DFT results

1. the transition state for diffusion of H into the Co/Si-terminated CoSi(100) surface, the most weakly bound atom of an adsorbed layer of 10.3 H atoms/nm² (8 per cell), with the others left on the surface, between its most stable site up to 2.15 Å deep and that 2.15 to 4.3 Å deep: rev-vdW-DF2 H vibrational frequency (lower of two transverse modes, frozen lattice) 956 cm⁻¹, H local vibrational mode (LVM) frequency, higher of two normal to the migration path, host frozen 2046 cm⁻¹
2. OH-terminated amorphous Ta$_2$O$_5$ (4.7 OH nm⁻²), MoCl5 adsorbed on a full inhibitor layer of acetic acid (bound by AcOH + OH* → C2H3O2* + H2O; 3.9 per nm²), less one molecule per cell,, 1.27 nm² surface unit cell, gas-phase pressure of 10 Pa: transition-state theory on HSE06-D3(BJ)//r2SCAN+rVV10 (remark: not checked against measurements; one patch of a glass that a learned potential made; the slab has a lower form; with estimated vibrations) log10 θ$_{eq}$ of the intact molecule at 400 °C, neglecting reactions -0.1